DFT results

Q: What does r2SCAN give for B19 AuTi in Pmma, orthorhombic?
A: The lowest optical phonon at the zone centre (negative if imaginary) is 72.91 cm⁻¹.

Q: What does PBEsol give for T′-phase CuLa2O4 ((110) in-plane biaxial strain of +3%, no out-of-plane cell relaxation)?
A: The lowest optical phonon at the zone centre (negative if imaginary) is 97.36 cm⁻¹.

Task: estimate the PET-OMat-S (machine-learned potential) result for MoSi2-type AlAu2 (+0.8% uniaxial strain parallel to [110]).
Answer: lowest optical phonon at the zone centre (negative if imaginary) 72.75 cm⁻¹

Q: What does HSE12s give for AuWZr2 in Fm-3m, cubic?
A: The lowest optical phonon at the zone centre (negative if imaginary) is 117.8 cm⁻¹.